[DFT-PBEsol] B4P2AsSb [R3m, No. 160], 3 GPa: a = 3.349 Å, cell parameter along the c axis = 32.93 Å, density ρ = 4.703 g/cm3, ⟨d_NN⟩ = 1.996 Å, shortest Sb–X distance (X in the first shell) = 2.132 Å, largest Sb–ligand distance in the first coordination shell = 2.245 Å
[hybrid DFT (HSE06)] C40 VSi2, under biaxial strain of +1% in the (11-20) plane: near-Fermi-level density of states (DOS, window half-width ≈ 0.2 eV) = 0.381 states/eV per atom, strain energy = 3.906 meV atom⁻¹, average in-plane stress (tensile positive) = 4.924 GPa
[hybrid DFT (HSE06)] TiAuSi2 (titanium gold silicide) [P4/mmm, No. 123] (remark: doubtful: the cell is unstable against strain in DFT): elastic stiffness coefficient c11 = 148.3 GPa, elastic stiffness coefficient c12 = 186.9 GPa, elastic stiffness coefficient c13 = 103.3 GPa, elastic stiffness coefficient c33 = 237.0 GPa, elastic stiffness coefficient c44 = 23.80 GPa
[DFT-PBEsol] In2Hf2O7 (indium hafnium oxide) [C2/m, No. 12]: calculated lowest direct bandgap = 2.619 eV
[DFT-PBEsol] ordered BaHf0.5Zr0.5N2 [I-4, No. 82] (remark: without LO-TO splitting): maximum zone-center phonon frequency (no LO-TO splitting) = 789 cm-1
[DFT (LDA)] W4GaGe (tungsten gallium germanide) [P4/mmm, No. 123]: near-Fermi-level density of states (DOS, window half-width ≈ 0.2 eV) = 0.796 states/eV per atom
[EAM (force field)] Mg-Zr compound MgZr [P-3m1, No. 164]: volume = 22.4 Å³/atom
[DFT (r2SCAN)] SnCdAg2S2Se2 [Fmm2, No. 42]: hole eff. mass (directional harmonic avg.) = 0.188 m_e
[DFT-PBEsol] AcLi2BS4 [I-42m, No. 121]: static relative permittivity = 11.3
[RS-DDH] CaV2O6 (calcium vanadium oxide) [C2/m, No. 12]: calculated electronic band gap = 5.44 eV
[hybrid DFT (HSE06)] CrB-type YGe, -3.6% [100] uniaxial strain (remark: without LO-TO splitting): maximum zone-center phonon frequency (no LO-TO splitting) = 217 cm-1
[vdW-DF3-opt2] Si3Ge2Sn [I-4m2]: elastic stiffness coefficient c33 = 116.5 GPa, elastic stiffness coefficient c44 = 55.39 GPa, Voigt-Reuss-Hill Poisson ratio ν_VRH = 0.228, empirical Vickers hardness estimate = 7.012 GPa, longitudinal wave velocity of the polycrystalline aggregate = 5.648 km/s, S-wave velocity of the polycrystalline material = 3.351 km/s
[r2SCAN+D3(BJ)] ordered Mg0.5Cd0.25Zn0.25Se [I-42m, No. 121]: conduction-band effective mass = 0.17 m_e
[DFT-PBEsol] Sc-Nb-Zr compound ScNb3Zr2 [P-62m, No. 189]: min. optical phonon freq. at Γ (imag. as negative) = -52.09 cm-1
[SCAN+rVV10] MoWS6 [C2/m]: volume = 18.9 Å³/atom
[DFT (r2SCAN)] Al4P3Sb [Amm2]: calculated lowest direct bandgap = 0.812 eV
[DFT (r2SCAN)] Zn4Au4MgLiBa2 [C2/m, No. 12] (remark: without LO-TO splitting): maximum zone-center phonon frequency (no LO-TO splitting) = 287 cm-1
[DFT-PBEsol] LaBa2AsO6 [Fm-3m, No. 225]: polycrystalline shear modulus in the Voigt-Reuss-Hill approximation = 63.32 GPa, Young's modulus E in the Hill approximation = 164.9 GPa, elastic stiffness coefficient c11 = 264.3 GPa, elastic stiffness coefficient c12 = 76.53 GPa, elastic stiffness coefficient c44 = 48.41 GPa
[DFT-PBEsol] Mn2SnS4 (manganese tin sulfide) [Cmmm, No. 65], +2.25% shear, axes [010] and [100] (remark: without LO-TO splitting): maximum zone-center phonon frequency (no LO-TO splitting) = 303 cm-1
[PET-OMat-S (machine-learned potential)] Cu2CrGaO4 (copper chromium gallium oxide) [C2/m, No. 12]: polycrystalline shear modulus in the Voigt-Reuss-Hill approximation = 49.05 GPa, Young's modulus E in the Hill approximation = 132.3 GPa, Voigt-Reuss-Hill Poisson ratio ν_VRH = 0.349, longitudinal wave velocity of the polycrystalline aggregate = 6.096 km/s, S-wave velocity of the polycrystalline material = 2.938 km/s, Debye temperature from elastic constants = 436.6 K
[PET-MAD-S 1.6 (machine-learned potential)] HfPtGe (hafnium platinum germanide) [Pnma, No. 62]: volume = 16.8 Å³/atom
[DFT (r2SCAN)] CsRhTe2 (cesium rhodium telluride) [R-3m, No. 166]: volume = 31.1 Å³/atom
[PET-OMat-S (machine-learned potential)] HfMoTi2Si4 (hafnium molybdenum titanium silicide) [Pm, No. 6]: min. optical phonon freq. at Γ (imag. as negative) = 138.5 cm-1
[DFT-PBEsol] Cs2RbIrCl6 (cesium rubidium iridium chloride) [Fm-3m, No. 225]: relative permittivity ε_r (electronic contribution, averaged over directions) = 3.124, static refractive index n(0) averaged over directions = 1.768, extraordinary minus ordinary refractive index = 0.000
[DFT-PBEsol] Ga3AlPBi3 [Pmm2]: heat of formation = -0.02 eV atom⁻¹
[AM05] ordered Cs0.5Rb0.5K2TeH [I4/mmm, No. 139], uniaxially strained by -4.5% along [110], zero transverse strain: strain energy = 7.544 meV atom⁻¹, applied uniaxial stress (σ > 0 for tension) = -1.724 GPa
[DFT-PBEsol] Au3VTe4 [P-43m] (remark: doubtful): relative permittivity ε_r (electronic contribution, averaged over directions) = 13.31, average κ_L at 300 K = 2.187 W/m·K, mean phonon thermal conductivity κ_ph at 300 K, excluding phonon-isotope scattering = 2.195 W/m·K, static refractive index n(0) averaged over directions = 3.649
[hybrid DFT (HSE06)] MgSiP2 [Pna21, No. 33]: calculated electronic band gap = 2.56 eV [experiment: MgSiP2 (chalcopyrite, I-42d): band gap 2.03 eV]
[PET-MAD-S 1.6 (machine-learned potential)] Cr3Si-type SnMo3, under biaxial strain of -0.8% in the (110) plane: volume = 16.4 Å³/atom
[r2SCAN+SOC] SrAgSi (strontium silver silicide) [P63/mmc, No. 194]: near-Fermi-level density of states (DOS, window half-width ≈ 0.2 eV) = 0.799 states/eV per atom
[hybrid DFT (HSE06)] Ga5In2N4As3 [Cm, No. 8]: near-Fermi-level density of states (DOS, window half-width ≈ 0.4 eV) = 0.041 states/eV per atom
[r2SCAN+D3(BJ)] 4H-SnS2, under biaxial strain of +1% in the (0001) plane: strain energy = 2.209 meV atom⁻¹, average in-plane stress (tensile positive) = 1.555 GPa